With DFT-PBEsol, we obtain for Au$_6$CdSb (#25) a formation energy from the elements of -0.1 eV per atom.